First-principles data

When initially bare Mo(100), after adsorbing 7.6 N per nm² (0.79 nm² cell) is calculated with r²SCAN+rVV10 (remark: r2SCAN+rVV10's magnetism here may be an artefact), the mean Bader charge before the modification (surface Mo bonded to 1 N of the added atoms) is 0.05 e, the mean Bader charge after the modification (surface Mo bonded to 1 N of the added atoms) is 0.31 e, the mean length of the intact back bonds to Mo before the modification (surface Mo bonded to 1 N of the added atoms) is 2.695 Å and the mean length of the intact back bonds to Mo after the modification (surface Mo bonded to 1 N of the added atoms) is 2.745 Å.
We ran harmonic transition-state theory on RPBE//rev-vdW-DF2 on the reaction Al(N(CH3)2)(EtCp)* → Al(EtCp)* + N(CH3)2* on Al/Ir-terminated IrAl(110) (remark: the barrier may be far too high, as the path may not begin at the reactant's lowest pose) and found that its log10 of the forward rate constant in s⁻¹ (200 °C) is 3.6, its log10 of the forward rate constant in s⁻¹ (300 °C) is 5.3, its log10 of the forward rate constant in s⁻¹ (400 °C) is 6.5 and its log10 of the backward rate constant in s⁻¹ (300 °C, per site at unit coverages) is 5.5.
We ran ωB97M-V/C-PCM//B3LYP-D4 with no outer waters on the complexation reaction [MoO2(OH)2(H2O)] + C3H4O4 ⇌ [MoO2(C3H3O4)(OH)(H2O)] + H2O in aqueous medium (ligand, in any protonation state: malonate) (remark: not checked against measurements, and ωB97M-V/SMD's mean absolute error on binding constants is 8.1 log units) and found that its log10 of the equilibrium constant at 25 °C is 1.4.
When a free-standing 1.26 nm diameter [110] nanowire of Pt (Fm-3m) (23 atoms per repeat, 300 K, current along the wire, by projection on atomic spheres) is calculated with DFT (PBEsol), the share of the ballistic conductance (on the undercoordinated atoms) is 56.0 %.
When F on the O site in α-quartz SiO2 (#154) (charge +1, C1 symmetry, atom: the defect's F, with 2 Si as neighbours) is calculated with DFT (r2SCAN), the single-atom (Einstein) wavenumber (stiffest axis, with all other atoms held) is 544 cm-1, the single-atom (Einstein) wavenumber (middle axis, with all other atoms held) is 328 cm-1 and the single-atom (Einstein) wavenumber (softest axis, with all other atoms held) is 248 cm-1.
When the reaction CHC* → CH* + C* on N-terminated ε-TaN(10-11) is calculated with r²SCAN+rVV10//rev-vdW-DF2 (remark: the same calculation in rev-vdW-DF2 missed its lab check), the activation barrier from the adsorbed reactant is 2.49 eV.
When Si on the Al site in Y3Al5O12 garnet (Wyckoff 24d, CN = 4 (O), d_avg = 1.77 Å) is calculated with r²SCAN with HSE06 band edges (remark: a further charge may be stable; this method missed its lab check), the highest stable charge is 1 e and the lowest stable charge is 0.00 e.
When the gas-phase reaction S(NEt2)2 → SH(NEt2) + EtN=CHMe is calculated with PBE0-D3(BJ) (remark: not checked against measurements), the activation enthalpy at 298 K (one step) is 201.1 kJ/mol and the activation entropy at 298 K and 1 bar (one step) is -2 J/(mol K).
We ran DFT (r2SCAN) on an O atom (bonded to 3 In and 1 Ga at 1.90 to 2.29 Å) in amorphous In-Ga-Zn-O (In:Ga:Zn = 2:2:1) (defect-free, melt-quenched sample 3) (remark: such values missed their lab check; a learned potential made the glass) and found that its quadrupole coupling C_Q of ¹⁷O is -1.45 MHz and its field-gradient asymmetry η is 0.57.
We ran DFT (r2SCAN) on P42/nmc-phase Hf0.5Zr0.5O2 whose cation sites are 18.8% Fe and whose O sites are 4.69% vacant, the vacancies compensating the dopant (relaxed lattice parameters and positions (zero stress), one Hf13Zr13Fe6O61 SQS, no configurational averaging) (remark: the same calculation in r2SCAN+rVV10 missed its lab check; the tetragonal cell is distorted, and is tetragonal only on average) and found that its energy relative to the polar Pca21 phase is -22.4 meV per formula unit.
When the gas-phase dissociation Ir(PF3)2⁻ → Ir(PF3)⁻ + PF3 is calculated with ωB97M-V//ωB97X-D3(BJ) (remark: not checked against measurements; a ground state's spin is unsure), the dissociation energy at 0 K is 3.08 eV.
We ran transition-state theory on r²SCAN+rVV10 on the reaction [C5H5N]* + Ru(dmbd)(CO)3 → [C5H5N]Ru(dmbd)(CO)2* + CO (Ru(dmbd)(CO)3 = tricarbonyl(2,3-dimethylbutadiene)ruthenium) at a full inhibitor layer of pyridine (bound by pyridine → pyridine*; 2.5 per nm²) on bare Ru(0001) (1.57 nm² cell, gas at 10 Pa) (remark: not checked against measurements; from a constrained structure, not a true saddle; with estimated vibrations) and found that its log10 of the net rate per site in s⁻¹, ignoring competing reactions (150 °C) is -13.4, its log10 of the net rate per site in s⁻¹, ignoring competing reactions (250 °C) is -11.4 and its log10 of the net rate per site in s⁻¹, ignoring competing reactions (350 °C) is -10.0.
When a slab model of the monoclinic HfO2 (001) surface (P21/c, free-standing, 6 cation layers) (2×1 cell, bare, doped with 2 Al for Hf and 1 O vacancy per 53 Å² cell, dopants in the outermost cation layer) is calculated with r²SCAN on r²SCAN+rVV10 geometries (remark: the same calculation in r2SCAN+rVV10 missed its lab check), the segregation energy from the film's middle (negative if favorable) is -1.153 eV per Al.
When gaseous In(SH)2 (name: bis(sulfanyl)indium) is calculated with ωB97X-D3(BJ), the Hirshfeld charge on the In atom is 0.37 e, the Hirshfeld charge on each sulfanyl ligand is -0.19 e, the Hirshfeld spin population on the In atom is 0.65 and the Hirshfeld spin population on each sulfanyl ligand is 0.18.
When Cl on the Al site in hexagonal Al5W (#182) (Al sublattice, 2d sites) is calculated with LAK + defect scattering theory (remark: not checked against measurements; only the initial slope, as a whole at.% may add far less), the residual resistivity in the dilute limit (averaged over directions) is 54.8 μΩ cm per at.%.
When Sn solute at the Cu(111)∥BLG coincidence-lattice interface (1 solute per 0.66 nm², 12:13 surface-cell coincidence, twist 16.1°, graphene strain -1.5% and -1.5%) is calculated with r²SCAN+rVV10 (remark: not checked against measurements; an idealized interface, with no sites tried inside the graphene), the free-surface segregation energy from a substitutional site in bulk Cu (negative if bound) (solute on the graphene fracture surface) is 2.55 eV.
We ran transition-state theory on r²SCAN+rVV10 on a single Au adatom on one layer of pseudomorphic Au on W(110) (remark: not checked against measurements; the added element's arrangement is assumed; the prefactor is assumed, and may be tenfold off) and found that its rate per path of exchange with a surface atom (25 °C) is 0.42 s⁻¹, its rate per path of exchange with a surface atom (100 °C) is 130 s⁻¹, its rate per path of exchange with a surface atom (250 °C) is 89000 s⁻¹ and its rate per path of exchange with a surface atom (400 °C) is 3.3e+06 s⁻¹.
When Se-substitutional Sb in freestanding ML 2H-WSe2 is calculated with hybrid DFT (HSE06) (remark: such values missed their lab check), the transition level above valence band (+1/0) is -0.17 eV, the transition level below conduction band (+1/0) is 2.25 eV, the transition level relative to the vacuum level (+1/0) is -5.65 eV, the transition level above valence band (0/-1) is 0.66 eV, the transition level below conduction band (0/-1) is 1.41 eV and the transition level relative to the vacuum level (0/-1) is -4.81 eV.
When the gas-phase dissociative ionization e⁻ + TeBr2 → TeBr⁺ + Br + 2 e⁻ is calculated with B2GP-PLYP-D3(BJ)//ωB97X-D3(BJ) (remark: not checked against measurements), the thermochemical threshold energy at 0 K is 10.64 eV.
When gamma2′-AuCd (DFT-r2SCAN optimised structure, b0 < a0 < c0) is calculated with LAK, the product ρλ of resistivity and mean free path (constant mean free path, along a) is 8.87 ×10⁻¹⁶ Ω m², the product ρλ of resistivity and mean free path (constant mean free path, along b) is 9.46 ×10⁻¹⁶ Ω m², the product ρλ of resistivity and mean free path (constant mean free path, along c) is 9.58 ×10⁻¹⁶ Ω m² and the product ρλ of resistivity and mean free path (constant mean free path, from the conductivity's mean over directions) is 9.29 ×10⁻¹⁶ Ω m².
We ran B2GP-PLYP-D3(BJ)//ωB97X-D3(BJ) on the gas-phase dissociative ionization e⁻ + In(vinyl) → In⁺ + C2H3 + 2 e⁻ (remark: not checked against measurements) and found that its thermochemical threshold energy at 0 K is 8.36 eV.
We ran DFT (LDA) on a (111)-oriented SrTiO3/SrHfO3 perovskite superlattice (cation planes per layer: 1/1, stress: 0, space group: P21/c, axes: pseudocubic, a ≤ b ≤ c) (remark: not checked against measurements) and found that its lattice constant a is 3.940 Å, its lattice constant b is 3.952 Å, its lattice constant c is 3.952 Å, its volume per formula unit is 61.54 Å³, its mean bond angle at the anions that join octahedra is 161.7 degrees and its largest deviation of a cell angle from 90° is 0.1 degrees.
We ran r²SCAN with HSE06 band edges on Cd on the Si site in alpha-Si3N4 (6c Wyckoff site, 4 N neighbors at an average of 1.73 Å, chemical potentials referenced to the elemental phases (Δμi = 0)) (remark: not converged with the cell's size; not checked against measurements) and found that its formation energy with Fermi level in mid gap is 5.74 eV and its most stable charge with Fermi level in mid gap is -2 e.
When Cd on Si's site in diamond cubic Si (Fd-3m) (charge +1, spin 3/2, about Td symmetry, nucleus: Si with 4 Si at 2.35 to 2.36 Å, 5.97 Å from the atom with the most spin, mean of 12 alike) is calculated with DD-PBE0 on HSE06 geometries (remark: the isotropic part lacks core polarization), the isotropic ²⁹Si hyperfine coupling a is -3.92 MHz and the axial ²⁹Si hyperfine coupling b (A∥ = a + 2b) is -1.64 MHz.
When gaseous As(iPr)Cl2⁻ (doublet, anion of: dichloro(isopropyl)arsine) is calculated with ωB97X-D3(BJ), the Hirshfeld spin population on each Cl atom is 0.07.
We ran RPBE on rescaled rev-vdW-DF2 geometries on Br substituting for one Si atom at a depth of 4.1 Å in Si-terminated NbSi2(10-12) (remark: the same calculation in rev-vdW-DF2 missed its lab check on pure metals) and found that its substitution energy (Br taken from gaseous HBr minus ½ H2, Si returned to solid Si) is 3.49 eV.
We ran r²SCAN-D4//ωB97X-D3(BJ) on dissociative electron attachment to gas-phase SnBrI yielding SnBr⁻ + I (remark: not checked against measurements) and found that its thermochemical threshold energy at 0 K is 1.23 eV.
When acetic acid adsorbed on fluorinated bixbyite In2O3(111), with 3.4 bridging F per nm² (0.56 intact molecules per nm²) is calculated with RPBE-D3//r²SCAN+rVV10 (remark: not checked against measurements), the adsorption energy (negative if bound) is -1.16 eV.
We ran transition-state theory on rev-vdW-DF2//r²SCAN+rVV10 on HfCl4 adsorbed on a full inhibitor layer of iodoethane (bound by EtI → C2H5* + I*; 1.7 per nm²) on a-HfO2 with an OH site density of 6.7 sites/nm² (1.19 nm² supercell, gas pressure 10 Pa) (remark: not checked against measurements; one patch of a glass that a learned potential made; with estimated vibrations) and found that its log10 of the equilibrium fractional coverage by the intact molecule, ignoring reactions (250 °C) is -0.9.
We ran optB88-vdW//rev-vdW-DF2 on SiHCl3(ads) → SiCl3(ads) + H(ads) on TiSi2(111) (C54 phase, Si termination, Si precoverage 8.8 nm⁻²) (supercell area of 1.36 nm²) (remark: the same calculation in rev-vdW-DF2 missed its lab check on clean surfaces' barriers) and found that its activation barrier from the adsorbed reactant is 0.96 eV, its reverse activation barrier from the separately adsorbed products is 1.50 eV and its energy of the transition state relative to the gas-phase reactant is 0.48 eV.
We ran DFT (r2SCAN) on an O vacancy with added 2 H near the interface of amorphous SiO2 on amorphous InGaZnO4 (0.3 Å into the amorphous SiO2 from interface 1) (remark: one site in one model; shallow levels aren't counted; the passivant doesn't stay bonded at the defect; its depth differs with its charge) and found that its stable charge with the Fermi level at the VBM of amorphous InGaZnO4 is 4 e and its stable charge with the Fermi level at the CBM of amorphous InGaZnO4 is 2 e.
We ran r²SCAN+rVV10 on a regular Ge-O bond near the interface of GeO2 on Ge(001) (1.4 Å into the amorphous GeO2 from interface 1, total charge 0, reaction: Ge-O + HF → Ge-F + H-O) (remark: one path at one site in one model; may include a change elsewhere in the stack; the bonds that change differ from those named; more than one step, with one saddle converged; the reactants have a lower arrangement; not checked against measurements) and found that its forward barrier is 0.44 eV.